DFT results

Task: estimate the HSE06 hybrid DFT result for interstitial Ar in rhombohedral Bi2Te3 [R-3m].
Answer: distance between Ar and its nearest neighbor Te in the +2 charge state 3.06 angstrom and distance between Ar and its nearest neighbor Te in the 0 charge state 3.17 angstrom